Task: estimate the optB88-vdW result for Sb substituting for Ge in La2Ni4GeP3 (P-4m2) (1 in 4).
Answer: density of states N(E) averaged over approximately E$_{F}$ ± 0.4 eV 0.553 states/eV per atom

Q: What does PBEsol give for neutral antisite Al on the Ga sublattice in SnAl$_{3}$Ga$_{2}$Sr$_{5}$ (P$\bar{6}$m2, no. 187) (supercell of 33 atoms)?
A: The density of states N(E) averaged over approximately E$_{F}$ ± 0.4 eV is 0.387 states/eV per atom.

Q: What does HSE06 give for a Mg atom occupying an Ag lattice site in Ga$_{4}$Zn$_{7}$Ag (P$\bar{3}$m1, no. 164) (substitution level 1/4)?
A: The density of states N(E) averaged over approximately E$_{F}$ ± 0.4 eV is 0.246 states/eV per atom.

Q: What does HSE12s give for Ti$_{2}$S$_{3}$ (titanium(III) sulfide) (R$\bar{3}$, no. 148)?
A: The density of states N(E) averaged over approximately E$_{F}$ ± 0.4 eV is 0.371 states/eV per atom.

Task: estimate the AM05 result for Al$_{4}$TaTi (Cmcm, no. 63).
Answer: density of states N(E) averaged over approximately E$_{F}$ ± 0.4 eV 0.448 states/eV per atom

Task: estimate the HSE06 result for GaZn$_{7}$Pd$_{4}$La (P1, no. 1) (mid pair).
Answer: density of states N(E) averaged over approximately E$_{F}$ ± 0.4 eV 0.363 states/eV per atom

Task: estimate the r2SCAN result for a neutral Ag vacancy defect in Ag$_{3}$O (P$\bar{3}$1m, no. 162) (supercell of 24 atoms).
Answer: density of states N(E) averaged over approximately E$_{F}$ ± 0.4 eV 0.368 states/eV per atom

Task: estimate the r2SCAN result for CuPS (Pnma, no. 62).
Answer: density of states N(E) averaged over approximately E$_{F}$ ± 0.4 eV 0.079 states/eV per atom

Q: What does HISS give for a neutral W vacancy defect (site 2 of 2) in ordered Ta$_{0.5}$Nb$_{0.5}$WS$_{4}$ (P3m1, no. 156) (supercell of 36 atoms)?
A: The density of states N(E) averaged over approximately E$_{F}$ ± 0.4 eV is 0.298 states/eV per atom.

Q: What does r2SCAN+D3(BJ)-ATM give for neutral antisite Ga on the P sublattice (site 1 of 2) in ordered Ga$_{1.5}$Al$_{1.5}$N$_{2}$P (P3m1, no. 156) (supercell of 36 atoms)?
A: The density of states N(E) averaged over approximately E$_{F}$ ± 0.4 eV is 0.078 states/eV per atom.

Task: estimate the PBEsol result for Al$_{2}$Co$_{2}$RhIrTi$_{2}$ (P$\bar{4}$m2, no. 115).
Answer: density of states N(E) averaged over approximately E$_{F}$ ± 0.4 eV 0.579 states/eV per atom, spin polarisation in the vicinity of the Fermi level 30.13 % and largest on-site spin moment 0.889 μ_B

Task: estimate the r2SCAN+SOC result for Pd substituting for Au in CaY2Au2CuIn3 (Cm) (1 in 6).
Answer: density of states N(E) averaged over approximately E$_{F}$ ± 0.4 eV 0.451 states/eV per atom